Simulation summary

DFT-LDA run on tetragonal (P42/nmc) Hf0.5Zr0.5O2 with Na on 6.25% of the cation sites and compensating vacancies on 4.69% of the O sites, stress-free, one quasi-random Hf15Zr15Na2O61 cell (remark: not checked against measurements; the tetragonal cell is distorted, and is tetragonal only on average) finished: minimum pseudocubic lattice parameter = 5.043 Å, intermediate pseudocubic lattice constant = 5.052 Å, longest cell edge in the pseudocubic setting = 5.060 Å